First-principles data

crystal & case & functional & remark & reaction energy (each species adsorbed separately) [eV] \\
\hline
Al(iPr-amd)Cl2* → AlCl2* + iPr-amd* on Al-terminated Ni2Al3(10-11) & iPr-amd: N,N'-diisopropylacetamidinate & optB88-vdW//rev-vdW-DF2 & this method puts whole depositions too far uphill & -0.43 \\
reaction AlH2(hfac)* → AlH2* + hfac* on Al/Cu-terminated η2-CuAl(001) (axes b < c < a) & hfac: hexafluoroacetylacetonate & rev-vdW-DF2 & this method puts whole depositions too far uphill & 0.79 \\
reaction Ti(N(CH3)2)3(Cp)* + H* → Ti(N(CH3)2)2(Cp)* + HN(CH3)2* on N/Ti-terminated TiN(100) & - & r2SCAN+rVV10//rev-vdW-DF2 & this method puts whole depositions too far uphill & -1.71 \\
the reaction SiN(C(CH3)(NCH3))(CH3)* → Me-amd* + Si* on Co/Si-terminated CoSi2(110) & Me-amd: N,N'-dimethylacetamidinate & rev-vdW-DF2 & not checked against measurements & 0.18 \\
CH$_3$CH$_2$OH(ads) → CH$_2$CH$_2$OH(ads) + H(ads) on Ru(0001) with 1.3 nm⁻² of preadsorbed 2,3-dimethylbutadiene & 1.59 nm² cell, dmbd: 2,3-dimethylbutadiene & optB88-vdW//rev-vdW-DF2 & not checked against measurements & 0.05 \\
dissociation of MoO2(HBr)(NH)Br* into MoO2(NH)Br* and HBr* on Mo/N-terminated β-Mo2N(001) & - & r2SCAN+rVV10//rev-vdW-DF2 & this method puts whole depositions too far uphill; the program warned about an electronic state & -0.15 \\
transfer of one H atom from adsorbed cyclo[CH$_2$CH$_2$CHCHCH] to the Si-terminated (110) face of Mo$_5$Si$_3$ to leave adsorbed CpH & - & rev-vdW-DF2 & not checked against measurements & -0.35 \\
formation of AlF* and N(CH$_3$)$_2$* from Al(N(CH$_3$)$_2$)F* on the NiAl(100) surface terminated by aluminum & - & RPBE//rev-vdW-DF2 & this method puts whole depositions too far uphill & -0.26 \\